PBEsol gives the Cl$_\text{i}$ defect in carbon in Fd-3m, cubic (net charge +1 e) (remark: from a small supercell, whose images affect the defect strongly) a distance between Cl and its 2 nearest C neighbours of 1.51 angstrom, a spring constant along the Cl–C axis for each of the 2 nearest C atoms of 53.5 eV/Å², a distance from Cl to each of its 3rd to 4th closest C neighbors of 1.87 angstrom and a radial force constant per pair for the 3rd to 4th shortest Cl–C distances of 15.3 eV/Å².